DFT results

With PBE, we obtain for AuBS2 (I-42d) a ΔEf of -0.07 eV/atom.
With r²SCAN, we obtain for Ti₂CaSrO₆ (P4mm, #99) a volume of 11.8 Å3/atom.
Calculations on TaZrC₂ (R3̄m, #166) with PET-OMAD-S (machine-learned potential) yield a volume of 11.7 Å3/atom.
Calculations on NaMoCs₂F₆ (Fm3̄m, #225) (+2.4% biaxial strain in the (111) plane) with r²SCAN yield a magnetic moment of 0.30 μ_B/atom.
With r²SCAN, we obtain for HfZr₂S₆ (P3̄m1, #164) a volume of 20.3 Å3/atom.
With PBEsol, we obtain for delafossite InCuO₂ (-0.8% biaxial strain in the (11-20) plane) a minimum optical phonon frequency ω_min at the Γ point (imaginary modes negative) of 121.8 cm-1.
With PBEsol, we obtain for Na₄AgCl₅ (Immm, #71) (-3% biaxial strain in the (001) plane) a volume of 20.8 Å3/atom.
With PET-OMat-S (machine-learned potential), we obtain for AlBN2 (R3m) (+1% biaxial strain in the (0001) plane) a minimum optical phonon frequency ω_min at the Γ point (imaginary modes negative) of 308.2 cm-1.
With HSE06@PBE, we obtain for InGa3P4 (Cm) (+2.4% biaxial strain in the (100) plane) a calculated E_gap of 1.57 eV.
Calculations on a sheet of LaYGeI2 (-0.75% biaxial strain in its plane) with r²SCAN (remark: doubtful) yield an EA of 4.47 eV.
Calculations on MgZnSe2 (P3m1) with PET-OMAD-S+D3(BJ) (machine-learned potential) yield a volume of 23.4 Å3/atom.
Calculations on GaIn₃As₄ (R3m, #160) with PBEsol yield a volume of 26.9 Å3/atom.
With PET-OMat-S (machine-learned potential), we obtain for Al₂GaInP₄ (Cm, #8) (-3% biaxial strain in the (001) plane) a strain-induced change in total energy of 17.07 meV per atom and a mean in-plane stress (negative in compression) of -4.258 GPa.
Calculations on YScSi2O7 (C2) with PBE yield a shortest Sc–neighbor distance in the first coordination shell of 2.124 angstrom and a distance from scandium to the furthest atom in its first coordination sphere of 2.164 angstrom.
Calculations on Cu₂Ag (P3̄m1, #164) with vdW-DF-cx yield a density of electronic states g(E) within roughly 0.2 eV on either side of the Fermi level of 0.280 states/eV per atom and an average vF of 11.61 10⁵ m/s.
Calculations on RuMnAs (P6̄2m, #189) (+1.5% biaxial strain in the (0001) plane) with PBEsol yield a density of electronic states g(E) within roughly 0.2 eV on either side of the Fermi level of 0.514 states/eV per atom, a spin polarization near the Fermi level of -51.75 %, a maximum local spin moment of 3.464 Bohr magnetons, a strain-induced change in total energy of 5.324 meV per atom and a mean in-plane stress (negative in compression) of 3.797 GPa.
With PW91, we obtain for rocksalt PbSe (Fm3̄m, #225) (-0.8% biaxial strain in the (001) plane) an average electron effective mass of 0.12 m₀. In the lab, unstrained PbSe (NaCl type, Fm-3m) shows an electron mass of 0.048 m_e (density-of-states, single valley).
Calculations on ZnCdSSe (P3m1, #156) with PBEsol+D3 yield a directionally averaged hole effective mass (harmonic mean) of 0.288 m₀.
Calculations on cubic LiI (at 4 GPa) with GW (G₀W₀@LDA) yield a calculated minimum vertical band gap of 6.512 eV. In the lab, LiI (rock salt, Fm-3m) at ambient pressure shows a band gap of 6.1 eV (mostly low-temperature values).
With PET-MAD-S 1.6 (machine-learned potential), we obtain for GeScGaTe₄ (I4̄m2, #119) (remark: without LO-TO splitting) a highest phonon wavenumber at q = 0 (without LO–TO splitting) of 219 cm-1.
Calculations on MoW₂N₃ (P3m1, #156) with PET-MAD-S 1.6 (machine-learned potential) yield a bulk modulus of 252 GPa.
With PBE, we obtain for PbRuO3 (Pm-3m) a density of electronic states g(E) within roughly 0.2 eV on either side of the Fermi level of 0.541 states/eV per atom, a spin polarization near the Fermi level of -8.33 % and a maximum local spin moment of 1.023 Bohr magnetons.
With r²SCAN, we obtain for NbRuO₄ (Cmmm, #65) (+2.25% shear strain between [100] and [010]) a density of electronic states g(E) within roughly 0.2 eV on either side of the Fermi level of 0.376 states/eV per atom, a spin polarization near the Fermi level of -68.56 % and a maximum local spin moment of 1.013 Bohr magnetons.
With PBEsol, we obtain for Bi₂Co₂BaO (P4/mmm, #123) (-1.5% biaxial strain in the (001) plane) a calculated E_gap of 0.00 eV.